Na<sub>3</sub>CaYSe<sub>4</sub> (space group #215), Ca<sub>Y</sub><sup>0</sup> defect, 36-atom supercell by rSCAN => calculated widest DOS gap near the Fermi level E<sub>F</sub> 3.012 eV, calculated E<sub>gap</sub> (HOMO-LUMO) 0.000 eV
Ga<sub>2</sub>SeS (space group #156) by PBEsol+D3(BJ) => calculated widest DOS gap near the Fermi level E<sub>F</sub> 1.057 eV, calculated E<sub>gap</sub> (HOMO-LUMO) 1.057 eV
In6SbAs2P3 (space group P31m), (10-10) surface, 13.0 Å film by revPBE+D3(BJ) (remark: doubtful: it includes the strain energy of another functional's geometry) => surface energy per unit area 0.74 J/m2
YInN<sub>2</sub> (space group #164), O<sub>N</sub> defect (next to 3 In and 3 Y), dopant: O, 16.7% by LAK => calculated E<sub>gap</sub> (HOMO-LUMO) 0.000 eV
monoclinic Cr3Se4 (space group C2/m), (110) surface, 10.5 Å film by RPBE => density of states within about 0.2 eV of the Fermi energy 0.344 states/eV per atom, near-E<sub>F</sub> spin polarization 100 %, largest single-site spin moment (m<sub>max</sub>) 3.482 μ_B
rocksalt calcium telluride (001), 18.9 Å thick layer by r2SCAN meta-GGA => calculated E<sub>g</sub>^dir 1.966 eV
La2FeAlO6 (space group R-3) by DFT (PBEsol) => a-axis lattice constant 5.365 Å, unit cell dimension c 13.00 Å
rocksalt barium sulfide (space group #225) by DFT (PBE) => a-axis lattice constant 6.456 Å, density 4.181 g/cm3, avg. NN distance r<sub>NN</sub> 3.228 Å, mean Ba–neighbor distance (6 nearest neighbors) 3.228 Å; vs observed: a = 6.39 Å (rock salt), density 4.3 g/cm³ (cubic, 293 K)
In<sub>4</sub>Sb<sub>2</sub>AsP (space group #111) by DFT (PBE) => formation energy per atom -0.16 eV/atom
Zr2Se3S (space group Cm), sheet, 1 layer by PBE+D3(BJ) => m<sub>e</sub>* 0.36 mₑ
TiVO<sub>4</sub> (space group #119) by DFT (PBE) => V/N 11.3 Å³/atom
ZrTi2N2O (space group I4mm), (110) surface, 10.9 Å film by DFT (PBE) (remark: doubtful: it includes the strain energy of another functional's geometry) => surface energy per unit area 0.98 J/m2
ZrWN<sub>2</sub> (11-20) (space group #187), 3.6 Å thick layer by r2SCAN meta-GGA => vacuum work function 2.96 eV
SnGeSe<sub>2</sub> (space group #11), two-dimensional (2D) nanosheet, 1 monolayer by HSE06@PBE => IP 4.99 eV
PdNi (10-11) (space group #166), 4.6 Å thick layer by DFT (PBE) => density of states within about 0.2 eV of the Fermi energy 1.804 states/eV per atom, near-E<sub>F</sub> spin polarization -66.31 %, largest single-site spin moment (m<sub>max</sub>) 0.882 μ_B
Hf<sub>2</sub>ZrS<sub>6</sub> (space group #162), two-dimensional (2D) nanosheet, 4 layers thick by PBE+D3(BJ) => avg. NN distance r<sub>NN</sub> 2.539 Å, z<sub>max</sub> − z<sub>min</sub> of the atomic positions 20.16 Å, average interlayer spacing 5.748 Å
LaSi<sub>2</sub>NbO<sub>8</sub> (space group #119) by DFT-LDA (remark: doubtful) => directional harmonic mean hole mass ⟨1/m<sub>h</sub>*⟩⁻¹ 1.201 mₑ
HgPbSTe (space group #160) by DFT (PBEsol) => V/N 31.1 Å³/atom
NbMoN<sub>2</sub> (space group #187), Mo<sub>Nb</sub><sup>0</sup> defect, 36-atom supercell by DFT (PBEsol) => average outward breathing displacement of the defect's nearest neighbours -0.023 Å, maximum atomic displacement in the host lattice 0.025 Å
antifluorite lithium selenide, Se<sub>i</sub><sup>0</sup> defect, 48-atom supercell, Se-rich conditions by DFT-LDA (remark: doubtful: it includes the strain energy of another functional's geometry) => formation energy E<sub>f</sub> 1.43 eV
Ti6InGa (space group P-6m2) by PW91 => density of states within about 0.4 eV of the Fermi energy 1.099 states/eV per atom
WB (tungsten monoboride) (space group #15), O<sub>i</sub><sup>0</sup> defect, 32-atom supercell by r2SCAN meta-GGA => maximum atomic displacement in the host lattice 0.179 Å
1T-HfS2 (space group P-3m1), sheet, 4 layers by PBE+D3(BJ) => avg. NN distance r<sub>NN</sub> 2.543 Å, z<sub>max</sub> − z<sub>min</sub> of the atomic positions 20.21 Å, average interlayer spacing 5.763 Å
CuPt-ordered GaAlAs<sub>2</sub> (11-20), 10.1 Å thick layer by r2SCAN meta-GGA => surface energy per unit area 0.80 J/m2